RbKAgAs in P21/m by r²SCAN+D3(BJ)-ATM → lowest optical-branch frequency at the BZ center (negative for an imaginary mode) 60.00 1/cm, mean electronic dielectric constant ε∞ 6.102, mean long-wavelength refractive index 2.470